Computed values

CCaLu₃O₃ in I4₁32
functional: r2SCAN meta-GGA
reflectance difference between polarizations at 555 nm: 0 points

Ge₄Mo₃N₉ in P6̄m2
functional: r2SCAN meta-GGA
reflectance difference between polarizations at 555 nm: 2 points

N₉S₅Y₁₄ in R3̄m
functional: r2SCAN meta-GGA
reflectance difference between polarizations at 555 nm: 16 points

rhombohedral NiF3 in R-3c
functional: r2SCAN meta-GGA
reflectance difference between polarizations at 555 nm: 2 points

Mg₄NO₅Ti₂ in P3̄m1
functional: r2SCAN meta-GGA
reflectance difference between polarizations at 555 nm: 5 points

SrTe₃Y₂ in Immm
functional: r2SCAN meta-GGA
reflectance difference between polarizations at 555 nm: 4 points

N₄TiZr₃ in R3̄m
functional: r2SCAN meta-GGA
reflectance difference between polarizations at 555 nm: 3 points

Ba₄CaO₁₂Sb₃ in Im3̄m
functional: r2SCAN meta-GGA
reflectance difference between polarizations at 555 nm: 0 points